CdZnSnCaO4 (Pm) by r2SCAN+rVV10 (remark: doubtful: it includes the strain energy of another functional's geometry) => mixing enthalpy with respect to Pmm2 CaSnZn2O4 and Pmm2 CaSnCd2O4 -39.13 meV atom⁻¹